Computed values

With G₀W₀@r²SCAN, we obtain for Se$_{3}$O$_{4}$ in P3$_{1}$21 a calculated direct–fundamental quasiparticle gap difference (G₀W₀, electron–hole interaction neglected) of 0.10 eV.
With PBEsol, we obtain for the (101) surface of Ba2Sb in I4/mmm a surface energy per unit area of 0.45 J m⁻².
Calculations on Ni$_{5}$Ge in Cmme with r2SCAN yield a modulus of rigidity (G) of 81 GPa and a modulus of elasticity of 216 GPa.
With r2SCAN, we obtain for Sn$_{5}$Cu$_{6}$Li$_{11}$NaGe in P3m1 a formation energy from the elements of -0.29 eV atom⁻¹.
With r2SCAN, we obtain for Co$_{3}$FeSc$_{2}$ in R$\bar{3}$m a formation energy from the elements of -0.28 eV atom⁻¹.
Calculations on Ir$_{2}$Sr in P6$_{3}$/mmc with r2SCAN yield a modulus of rigidity (G) of 65 GPa and a modulus of elasticity of 171 GPa.
Calculations on As2S9 in R32 with a fit to the RPA's screening (on r²SCAN's bands) yield a range-separation parameter of 1.06 Å⁻¹.
With r2SCAN, we obtain for the (0001) facet of Re$_{3}$ZnN$_{6}$ in P6$_{3}$/mcm a surface energy per unit area of 0.96 J m⁻².
With r2SCAN, we obtain for Al$_{3}$PSe$_{3}$ in Cmc2$_{1}$ a mean atomic volume of 23.6 Å^3/atom.
Calculations on Zn$_{4}$Zr in Fm$\bar{3}$m with revTPSS yield a mean atomic volume of 15.2 Å^3/atom.
With r2SCAN, we obtain for the (210) surface of FeCoP in Pnma a surface energy per unit area of 1.65 J m⁻².
Calculations on BiBa$_{2}$LiTe in P6$_{3}$/mmc with r²SCAN+rVV10 yield a net magnetic moment μ of 0.00 μB/atom.
Calculations on Pd$_{8}$S in R$\bar{3}$m with r2SCAN (remark: the magnetic order is undecided) yield a net magnetic moment μ of 0.14 μB/atom.
Calculations on the H interstitial in YLi$_{3}$Sb$_{2}$ in P$\bar{3}$m1 with r²SCAN+rVV10 yield a binding energy of an extra hydrogen atom to the host lattice of -1.05 eV, a volume change on inserting one H atom of -1.0 Å³ and a change in total cell magnetisation on addition of one hydrogen atom of 0.00 μ_B.
With r²SCAN+rVV10, we obtain for MgSrTe$_{2}$ in R$\bar{3}$m a mean atomic volume of 31.2 Å^3/atom.
With r2SCAN, we obtain for the (101) facet of Ga$_{6}$Cu$_{6}$Y in Immm a r2SCAN-calculated energy of nondissociative adsorption of NH$_{3}$ of -1.13 eV.